DFT results

Crystal	Space group	Functional	Remark	Result
monoclinic Sc2InAlN4	P2/m, monoclinic	mBJ	-	electron band mass 0.66 mₑ
CdMnSeTe	R3m	GGA-PBEsol	not the ground state	ΔHf -0.24 eV atom⁻¹